Simulation summary

gaseous V(O)Me, name: methyloxovanadium
functional: G0W0@ωB97X-D3(BJ)//ωB97X-D3(BJ)
remark: not checked against measurements
IE of occupied level 7, numbered from the top with degenerate levels merged: 13.4 eV
IE of occupied level 8, numbered from the top with degenerate levels merged: 13.4 eV
IE of occupied level 9, numbered from the top with degenerate levels merged: 21.2 eV
IE of occupied level 10, numbered from the top with degenerate levels merged: 27.0 eV

gaseous Zr(NMe2)(OH), name: (dimethylamido)(hydroxo)zirconium
functional: G0W0@ωB97X-D3(BJ)//ωB97X-D3(BJ)
remark: not checked against measurements; a ground state's spin is unsure; spin-contaminated
IE of occupied level 7, numbered from the top with degenerate levels merged: 13.4 eV
IE of occupied level 8, numbered from the top with degenerate levels merged: 14.1 eV
IE of occupied level 9, numbered from the top with degenerate levels merged: 15.3 eV
IE of occupied level 10, numbered from the top with degenerate levels merged: 15.7 eV
IE of occupied level 11, numbered from the top with degenerate levels merged: 15.8 eV
IE of occupied level 12, numbered from the top with degenerate levels merged: 16.5 eV